- Y₂Sc₂HfZrO₁₀ (Cm): HSE06 (remark: doubtful: it includes the strain energy of another functional's geometry) energy of mixing from Y4HfZrO10 and Sc4HfZrO10 in the Amm2 structure 15.35 meV/atom